Simulation summary

r2SCAN gives BaGeSi3O9 [No. 188] a density of 4.03 g/cm³, an energy above competing phases of -17 meV/atom and a cohesive energy of 6.12 eV/atom.
PBE gives AcSb [No. 225] a density of 7.40 g/cm³, a cohesive energy of 4.41 eV/atom and a states at Fermi level of 0.08 per eV per atom.
r2SCAN gives Ba(BrO3)Br [Cmc21] a density of 3.80 g/cm³ and a cohesive energy of 3.35 eV/atom.
r2SCAN predicts that Al4U [No. 65] has a density of 6.10 g/cm³, an energy above competing phases of 44 meV/atom, a cohesive energy of 4.15 eV/atom and a states at Fermi level of 0.46 per eV per atom. When Al4U (Imma) is measured, the density is 6 g/cm³ (293 K).
r²SCAN+rVV10 gives Ba3Rb6P4S16 [No. 111] a density of 3.12 g/cm³, an energy above competing phases of 59 meV/atom and a cohesive energy of 3.89 eV/atom.
r²SCAN+D4 predicts that β-HfNBr [No. 166] has a density of 8.12 g/cm³ and an energy above competing phases of -153 meV/atom.
r²SCAN+rVV10 predicts that KHgSbSe3 [P21/c] has a density of 5.60 g/cm³ and a cohesive energy of 2.71 eV/atom.
r2SCAN gives NaLuO2 [P63/mmc] a density of 7.21 g/cm³, an energy above competing phases of 25 meV/atom and a cohesive energy of 5.81 eV/atom.
r2SCAN gives Na4SiO4 [No. 15] a density of 2.65 g/cm³, an energy above competing phases of 9 meV/atom and a cohesive energy of 4.53 eV/atom. In experiments on Na4SiO4 (hexagonal), the density is 2.5 g/cm³.
r2SCAN predicts that CuAc2SiH3 [No. 160] has a density of 7.17 g/cm³, an energy above competing phases of -3 meV/atom, a cohesive energy of 3.87 eV/atom and a states at Fermi level of 0.16 per eV per atom.
r2SCAN gives Mg3PtAu2In3 [P-62m] a density of 9.38 g/cm³, an energy above competing phases of 18 meV/atom, a cohesive energy of 3.27 eV/atom and a states at Fermi level of 0.33 per eV per atom.
r2SCAN gives NbLaBa2O6 [No. 14] a density of 6.18 g/cm³ and a cohesive energy of 6.44 eV/atom.